DFT results

compound, symmetry, method, result
InRhTiMg, "P4mm, tetragonal", r2SCAN meta-GGA, field gradient Vzz (Mg) 0.36 ×10²¹ V/m²; field gradient's asymmetry (Mg) 0.00; quadrupole coupling size (Mg) 1.73 MHz; highest NQR line (Mg) 0.518 MHz; field gradient Vzz (Ti) 2.47 ×10²¹ V/m²; field gradient's asymmetry (Ti) 0.00
SrPdInGa, R3m, r2SCAN meta-GGA, field gradient Vzz (Ga) 10.7 ×10²¹ V/m²; field gradient's asymmetry (Ga) 0.00; quadrupole coupling size (Ga) 44.4 MHz; highest NQR line (Ga) 22.2 MHz
Bi2AuAgRb4, "C2/m, monoclinic", r²SCAN+rVV10, field gradient Vzz (Bi) -29.9 ×10²¹ V/m²; field gradient's asymmetry (Bi) 0.86; quadrupole coupling size (Bi) 305 MHz; highest NQR line (Bi) 47.6 MHz
Rh2FeCr, "I-4m2, tetragonal", r2SCAN meta-GGA, field gradient Vzz (Cr) 0.84 ×10²¹ V/m²; field gradient's asymmetry (Cr) 0.00; quadrupole coupling size (Cr) 3.03 MHz; highest NQR line (Cr) 1.52 MHz; field gradient Vzz (Fe) -0.34 ×10²¹ V/m²; field gradient's asymmetry (Fe) 0.00
Cu2SeS, "I-42d, tetragonal", r2SCAN meta-GGA, field gradient Vzz (S) -0.24 ×10²¹ V/m²; field gradient's asymmetry (S) 0.00; quadrupole coupling size (S) 0.410 MHz; highest NQR line (S) 0.205 MHz
MgCrO4, Cmcm, r2SCAN meta-GGA, field gradient Vzz (Mg) 0.47 ×10²¹ V/m²; field gradient's asymmetry (Mg) 0.77; quadrupole coupling size (Mg) 2.27 MHz; highest NQR line (Mg) 0.623 MHz; field gradient Vzz (Cr) 1.27 ×10²¹ V/m²; field gradient's asymmetry (Cr) 0.99
Au8Zn3Ga2, Cmmm, r2SCAN meta-GGA, field gradient Vzz (Ga) 2.25 ×10²¹ V/m²; field gradient's asymmetry (Ga) 0.08; quadrupole coupling size (Ga) 9.31 MHz; highest NQR line (Ga) 4.66 MHz
InNi2Tb2, "Cmmm, orthorhombic", r2SCAN meta-GGA, field gradient Vzz (Ni) 5.38 ×10²¹ V/m²; field gradient's asymmetry (Ni) 0.62; quadrupole coupling size (Ni) 21.1 MHz; highest NQR line (Ni) 11.2 MHz; field gradient Vzz (In) -11.9 ×10²¹ V/m²; field gradient's asymmetry (In) 0.21
ZnBa2S3, "Pnma, orthorhombic", r²SCAN+rVV10, field gradient Vzz (Zn) -2.94 ×10²¹ V/m²; field gradient's asymmetry (Zn) 0.09; quadrupole coupling size (Zn) 8.66 MHz; highest NQR line (Zn) 2.59 MHz
C24H16CoN10Se2, "P-1, triclinic", r²SCAN+rVV10, field gradient Vzz (Co) -12.3 ×10²¹ V/m²; field gradient's asymmetry (Co) 0.44; quadrupole coupling size (Co) 125 MHz; highest NQR line (Co) 26.3 MHz; field gradient Vzz (Se) 54.6 ×10²¹ V/m²; field gradient's asymmetry (Se) 0.05
FeSc6Ge2, "P-62m, hexagonal", r2SCAN meta-GGA, field gradient Vzz (Fe) 0.56 ×10²¹ V/m²; field gradient's asymmetry (Fe) 0.00; field gradient Vzz (Ge) 2.40 ×10²¹ V/m²; field gradient's asymmetry (Ge) 0.00; quadrupole coupling size (Ge) 11.4 MHz; highest NQR line (Ge) 1.89 MHz
CsTlN2O6, "C2/c, monoclinic", r2SCAN meta-GGA, field gradient Vzz (Cs) -3.50 ×10²¹ V/m²; field gradient's asymmetry (Cs) 0.60; quadrupole coupling size (Cs) 0.290 MHz; highest NQR line (Cs) 0.060 MHz; field gradient Vzz (Tl) -3.77 ×10²¹ V/m²; field gradient's asymmetry (Tl) 0.70
C14H16F3NO2, "P-1, triclinic", r²SCAN+rVV10, field gradient Vzz (N) -2.87 ×10²¹ V/m²; field gradient's asymmetry (N) 0.90; quadrupole coupling size (N) 1.42 MHz; highest NQR line (N) 1.38 MHz
ferric phosphate, "P-1, triclinic", r²SCAN+U, field gradient Vzz (Fe) 2.15 ×10²¹ V/m²; field gradient's asymmetry (Fe) 0.35; field gradient Vzz (P) 1.65 ×10²¹ V/m²; field gradient's asymmetry (P) 0.41
Bi2Sc5As, "Pnma, orthorhombic", r2SCAN meta-GGA, field gradient Vzz (Bi) -12.8 ×10²¹ V/m²; field gradient's asymmetry (Bi) 0.73; quadrupole coupling size (Bi) 131 MHz; highest NQR line (Bi) 20.9 MHz; field gradient Vzz (As) 4.04 ×10²¹ V/m²; field gradient's asymmetry (As) 0.49
C3H5N4NaO6, P21/c, r²SCAN+rVV10, field gradient Vzz (Na) 0.70 ×10²¹ V/m²; field gradient's asymmetry (Na) 0.70; quadrupole coupling size (Na) 1.77 MHz; highest NQR line (Na) 0.953 MHz